Q: What does GGA-PBEsol give for ZnFe2Y3 (P4/mmm, tetragonal)?
A: The lowest optical phonon frequency at Γ (imaginary shown as negative) is 59.22 cm^-1.